Computed values

When the (1 1 0) facet of MgGa2 (I4/mmm) (film thickness 4.3 Å) is calculated with r2SCAN (remark: doubtful), the density of states within about 0.2 eV of the Fermi level is 0.475 states/eV per atom.
When the (1 0 1) facet of MnFe2Ni3 (P4/mmm) (film thickness 4.8 Å) is calculated with HSE06, the density of states within about 0.2 eV of the Fermi level is 0.339 states/eV per atom, the spin polarisation near the Fermi level is -30.30 % and the largest spin moment on one atom is 4.097 μB.
When a (11-20) film of Ni2AgIn2 (about 9 Å thick, with Co for the outermost Ag) is calculated with PBEsol, the density of states within about 0.2 eV of the Fermi level is 0.853 states/eV per atom, the spin polarisation near the Fermi level is -37.70 % and the largest spin moment on one atom is 1.557 μB.
When Y3ScC2Se2 (P3m1) is calculated with LDA, the density of states within about 0.2 eV of the Fermi level is 0.078 states/eV per atom.